amorphous MoO3 with 4.1 OH per nm² (a model of molybdenum's native oxide) versus methylated amorphous SiO2 (a model of SiOCH), with 2.8 Si-CH3 and 1.4 OH per nm², initial uptake of tricarbonyl(2,3-dimethylbutadiene)ruthenium with no inhibitor, precursor at 10 Pa | transition-state theory on r2SCAN+rVV10 (no better than guessing on published processes) (remark: this method missed its lab check on sticking probabilities; first steps on ideal surfaces, not a film's selectivity; one patch of a glass that a learned potential made; the limits are for a further step that takes 1 s or no time; the slab may have a lower form; this approach missed its lab check on selectivity; uptake on SiOCH may be too low; uptake on oxidised Mo is rough) | lower limit of log10 of the uptake rate on oxidized Mo over that on SiOCH at 150 °C 7.2 | lower limit of log10 of the uptake rate on oxidized Mo over that on SiOCH at 250 °C 5.5 | lower limit of log10 of the uptake rate on oxidized Mo over that on SiOCH at 350 °C 4.9 | log10 of the oxidized-Mo/SiOCH uptake rate ratio, upper limit, at 150 °C 10.5 | log10 of the oxidized-Mo/SiOCH uptake rate ratio, upper limit, at 250 °C 10.3 | log10 of the oxidized-Mo/SiOCH uptake rate ratio, upper limit, at 350 °C 10.2